Computed values

| formula | space group | case | functional | remark | result |
|---|---|---|---|---|---|
| amorphous mixed oxide of indium, gallium and zinc in the atomic proportions 4:1:1 | - | O atom (bonded to 2 In and 1 Ga; 3.57 Å from the defect) at an O vacancy (charge +2; the missing O was bonded to 2 In, 1 Ga and 1 Zn; nearest metals Zn at 2.2 Å, Ga at 2.3 Å, In at 2.5 Å, In at 2.5 Å and Ga at 3.2 Å) | LAK on r2SCAN geometries | such values missed their lab check; a learned potential made the glass; includes a lasting rearrangement of the glass | C_Q(¹⁷O) 4.96 MHz |
| •Si≡Si3 defect near the Al2O3/Si(001) interface | - | 0.5 Å into the Si from interface 2, the lower (001) face of Si against Al2O3, total charge 0, reaction: Si-H → bare Si + H on a nearby anion | RPBE + transition-state theory with a kT/h prefactor | one path at one site in one model; the same calculation in HSE06 missed its lab check | log10 of the ZPE-corrected forward rate constant in s⁻¹ at 125 °C -6.7; log10 of the ZPE-corrected forward rate constant in s⁻¹ at 400 °C 1.5; zero-point-corrected log10 of the reverse reaction rate in s⁻¹ at 125 °C 6.1; zero-point-corrected log10 of the reverse reaction rate in s⁻¹ at 400 °C 9.1 |
| β-Si3N4(0001) with 6.0 NH2 and 6.0 NH per nm² | - | band of the antisymmetric Si-N stretch of N bonded to Hf and three Si (mixed with the Si-N stretch of NH bonded to Hf and Si; the lower in wavenumber of 2 such; one mode per cell) at the reacting site after the step N-Hf(NH2)(NMe2)2* + NH3 → N-Hf(NH2)2(NMe2)* + HNMe2 (earlier: Hf(NMe2)4 binds at N-H and loses NMe2 as HNMe2, then NH3 replaces the grafted group's NMe2 with NH2, releasing HNMe2), 1.5 nm² cell | r2SCAN+rVV10 | such values missed their lab check in r2SCAN+rVV10; the product may have lower forms | harmonic vibrational wavenumber ν̃ 882 cm⁻¹ |
| wurtzite AlN | P63mc | Hf on Al's site next to Zr on Al's site, charge +1, spin 1/2, about C1 symmetry, nucleus: Hf with 4 N at 2.03 to 2.08 Å, part of the defect, 3.05 Å from the atom with the most spin | HSE06 | - | Voronoi spin population of the atom 0.259 electrons; s-projected spin magnetization within the atom's PAW sphere 0.002 electrons; l = 1 component of the spin population in the atom's PAW sphere 0.013 electrons; d-orbital spin population in the atom's PAW sphere 0.139 electrons |
| hydroxylated monoclinic HfO2(-111) surface with terminal and bridging OH densities of 2.3 and 2.3 nm⁻², respectively | - | reaction O-H* + Fe(iPr-amd)2 → O-Fe(iPr-amd)* + HiPr-amd (first ligand exchange; iPr-amd = N,N'-diisopropylacetamidinato), 1.31 nm² simulation cell | transition-state theory on rev-vdW-DF2//r2SCAN+rVV10 | r2SCAN+rVV10 missed its lab check on barriers; crowded by its periodic images | log10 k (s⁻¹) for barrier crossing from the adsorbed state, 100 °C 7.6; log10 k (s⁻¹) for barrier crossing from the adsorbed state, 200 °C 8.8; log10 k (s⁻¹) for barrier crossing from the adsorbed state, 300 °C 9.5; log10 k (s⁻¹) for barrier crossing from the adsorbed state, 400 °C 10.1 |
| amorphous InZnO_x (In/Zn = 2/1) | - | O atom (bonded to 4 In; 3.65 Å from the defect) at an O vacancy holding one H (charge -1; as H on metal; the missing O was bonded to 3 In and 1 Zn; nearest metals In at 1.9 Å, In at 2.1 Å, In at 2.6 Å, Zn at 2.7 Å and In at 2.9 Å) | r²SCAN | not checked against measurements; a learned potential made the glass; it may ionize in a larger cell; metals trap two of the electrons, and in HSE06 such forms are almost never as stable as charge +1; without the cell's charged background, about 0.2 eV higher per unit of positive charge; with the core hole its sign may differ | O 1s XPS binding energy shift (initial-state approximation) referenced to the mean of all O sites in the defect-free film 0.56 eV; O 1s BE shift (initial state only, same atom, defective minus pristine) 0.08 eV |
| (01-12) InF3 | - | ligand transfer F* + AlCl(CH3)2 → CH3* + AlFCl(CH3), which hands CH3 to a top In atom (originally bonded to 6 F; already with 1 CH3 in place of as many F), in-plane supercell area: 1.17 nm2 | rev-vdW-DF2//r2SCAN+rVV10 | r2SCAN+rVV10 missed its lab check on barriers; a higher saddle may lie on the way; a lower path may exist; other bonds change too; the barrier may be largely the molecule's release from another site | backward barrier from the adsorbed product state 2.19 eV; overall activation barrier including product desorption (maximum energy increase from any state to a subsequent one) 2.53 eV |
| a single W adatom on two layers of pseudomorphic Pd on Cu(100) | - | - | r2SCAN+rVV10 | not checked against measurements; a lower site may have been missed; the adatom is metastable, as it's lower once it enters or rearranges the surface; it may sink or react before it hops; the adatom is partly embedded, or the surface buckles under it; the added element's arrangement is assumed | hopping barrier along the easiest diffusion direction 0.791 eV |
| monoclinic ZrO2 | P21/c | Be on Zr's site, net spin 1 μB at charge -1 and 0 μB at charge -2 | DD-r2SCAN | it has rearranged away from the named sites; one charge is never the lowest (negative U); such values missed their lab check | effective harmonic phonon energy of the q = -1 potential energy curve in the -1/-2 configuration coordinate diagram 37 meV; Franck–Condon shift dFC in charge state -2, from the geometry of charge state -1 1.50 eV; S (q = -2, from the q = -1 geometry) 33; effective harmonic phonon energy of the q = -2 potential energy curve in the -1/-2 configuration coordinate diagram 42 meV; spectral width of the emission at T = 0 K (e⁻ capture, initial q = -1) 0.65 eV |
| zircon-type HfSiO4 | - | substitutional vanadium impurity at the Hf site, charge 0, spin 1/2, about D2d symmetry, nucleus: O with 1 Si at 1.63 Å, 1 V at 2.05 Å and 1 Hf at 2.27 Å, 2.05 Å from the atom with the most spin, mean of 4 alike | r2SCAN on HSE06 geometries | in a test radical the isotropic part was over 25% off the all-electron value | isotropic hyperfine interaction with the oxygen-17 nucleus 4.96 MHz; axial component of the ¹⁷O hyperfine tensor, (A∥ − A_iso)/2 -3.50 MHz |
| hydroxylated α-cristobalite SiO2(101) (single silanols, 4.9 OH/nm²) | - | reaction O-H* + Si(OMe)4 + NH3 → O-Si(OMe)3* + MeOH + NH3 (first ligand exchange), computational cell spanning 1.63 nm^2 | HSE06-D3(BJ)//r2SCAN+rVV10 | r2SCAN+rVV10 missed its lab check on barriers; a lower path may exist | activation energy from the adsorbed state 0.76 eV; barrier height measured from the separated reactants -1.03 eV; backward activation energy from the adsorbed product complex 0.75 eV; overall Ea (max. rise from any state to a later state, incl. desorption) 1.09 eV |
| splitting of chemisorbed MoBr4 into adsorbed MoBr3 and a bromine adatom on Si-terminated Mo5Si3(110) | - | - | RPBE//rev-vdW-DF2 | it probably has a faster way to split; no saddle was found on the path | E_max(proposed path) − E(adsorbed reactant) 0.69 eV; top of the proposed energy profile, with the gas-phase reactant as the zero of energy -0.75 eV |
| gas-phase Si2H6 oxidative addition to Ir(Me-amd)(CO) (product Ir(Me-amd)(SiH3)2(CO)) | - | Me-amd: N,N'-dimethylacetamidinate | PW6B95-D3(BJ)//ωB97X-D3(BJ) | the same calculation in ωB97M-V missed its lab check on transition metals' reaction enthalpies | molar reaction enthalpy ΔrH at T = 298 K -277.7 kJ mol⁻¹ |
| dicobalt hexacarbonyl tert-butylacetylene adsorbed on GaN(0001), with OH on three in four of the top Ga atoms and H2O on the rest | - | adsorbed as the whole molecule, 0.95 per square nanometre | r2SCAN+rVV10 | the slab has an unscreened polarization field; the surface is metastable, as it has a lower form | net charge of the adsorbed species by Bader partitioning -0.01 e; VL shift upon adsorption 0.19 eV |
| bare (001) surface of C54-TiSi2 | - | O atom (bonded to S, and to Ti of the surface) of intact adsorbed SO2, surface coverage 0.64 nm⁻² | r2SCAN on r2SCAN+rVV10 geometries | the thin slab distorts; the surface is metastable, as it has a lower form; at best metastable, as a reacted form is lower | Q_Bader of O (ground state) -1.25 e; QTAIM charge of O in the presence of the core hole, including the hole's charge -0.78 e; increase in the adsorbate's Bader electron population with the core hole (an overestimate of the charge transfer) 0.60 |
| a free-standing (001) film of 6 cation layers cut from monoclinic (P21/c) Hf0.5Zr0.5O2 | - | Hf and Zr in alternate planes, 2×1 cell, bare, doped with 2 Gd for Hf and 1 O vacancy per 53 Å² cell, dopants in the outermost cation layer at the face with the lower vacuum level before doping | LDA on r2SCAN+rVV10 geometries | not checked against measurements | energy of solution of bixbyite Gd2O3 with formation of monoclinic HfO2 -0.509 eV per Gd; doping-induced shift in the vacuum-level offset (high-E_vac side minus low-E_vac side, as assigned before doping) 0.72 eV |
| SiH2I adsorbed on Si-terminated MnP-type RhSi(011) (axes b < a < c) precovered with 4.4 PF3 per nm² | - | periodic surface cell of 1.58 square nanometres | rev-vdW-DF2 | - | nearest-neighbour Si_ads–Rh_surf distance 2.36 Å; shortest bond from adsorbate Si to surface Si 2.55 Å; nearest-neighbour H_ads–Si_surf distance 1.70 Å; length of the longest Si-H bond within the adsorbed species 1.68 Å; internal Si-I bond length of the adsorbate 2.47 Å |
| amorphous In-Ga-Zn oxide (In:Ga:Zn = 1:4:1) | - | Ga atom (bonded to 5 O; 3.39 Å from the defect) at interstitial H (charge +1; as a hydroxyl; nearest metals Ga at 2.3 Å, In at 2.8 Å, Ga at 3.0 Å, Zn at 3.1 Å and Ga at 3.2 Å) | HSE06 on r2SCAN geometries | such values missed their lab check; a learned potential made the glass; includes a lasting rearrangement of the glass | ⁷¹Ga quadrupole coupling constant (C_Q) -8.9 MHz |
| SiH3 adsorbed on Mo(321) already carrying 3.6 N(CH3)2 adsorbates per square nanometre | - | periodic surface cell of 1.11 square nanometres | rev-vdW-DF2 | an adsorbed state may be short-lived | nearest-neighbour Si_ads–Mo_surf distance 2.52 Å; nearest-neighbour H_ads–Mo_surf distance 1.85 Å; length of the longest Si-H bond within the adsorbed species 1.77 Å |
| Si-I | - | pair made of Pt on a lattice site and Bi on a lattice site, spin magnetic moments of 1 and 0 μB in charge states 0 and -1, respectively, metastable in charge state -1 | HSE06 | the spin is unsure | ΔQ in the one-dimensional configuration coordinate diagram (0/-1) 1.46 amu^½ Å; maximum atomic displacement between charge states 0 and -1 0.08 Å |
| alpha-Al2O3 | - | pair made of a substitutional Y impurity at the Al site and a substitutional C impurity at the Al site, charge 0, spin 1/2, about C1 symmetry, nucleus: O with 1 C at 1.39 Å and 3 Al at 1.99 to 2.20 Å, 1.39 Å from the atom with the most spin | HSE06 | - | isotropic hyperfine interaction with the oxygen-17 nucleus -16.2 MHz; axial component of the ¹⁷O hyperfine tensor, (A∥ − A_iso)/2 -13.8 MHz; CQ(¹⁷O) -9.07 MHz; quadrupolar asymmetry parameter ηQ 0.22; Voronoi spin population of the atom 0.069 electrons; s-projected spin magnetization within the atom's PAW sphere 0.002 electrons |
| monoclinic (P21/c) ZrO2 with Ba on 6.25% of the cation sites and W on 6.25% of the cation sites | - | stress-free, one quasi-random Zr28Ba2W2O64 cell | r²SCAN | not checked against measurements | total energy relative to the ferroelectric orthorhombic phase (Pca21) -32.2 meV per formula unit |
| gaseous InCl(OMe) | - | name: chloro(methoxo)indium | G0W0@ωB97X-D3(BJ)//ωB97X-D3(BJ) | not checked against measurements | binding energy of occupied level 7, counted from the highest, with levels of like energy grouped 13.2 eV; binding energy of occupied level 8, counted from the highest, with levels of like energy grouped 14.9 eV; binding energy of occupied level 9, counted from the highest, with levels of like energy grouped 15.4 eV; binding energy of occupied level 10, counted from the highest, with levels of like energy grouped 15.8 eV; binding energy of occupied level 11, counted from the highest, with levels of like energy grouped 21.8 eV; binding energy of occupied level 12, counted from the highest, with levels of like energy grouped 23.9 eV |
| polar Pca2₁ phase of HfO2 with 6.25 cat.% Nd and compensating vacancies on 1.56% of O sites | - | (001) film, 0% biaxial strain, Hf30Nd2O63 SQS cell, homogeneous polarization switching via the tetragonal phase | LDA | not checked against measurements; the tetragonal structure is distorted | polarization switching barrier 64.8 meV per formula unit; energy difference between the reversed and initial states at fixed dopant positions 32.1 meV per formula unit; c-axis spontaneous polarization, half the polarization change on switching 50.8 μC/cm² |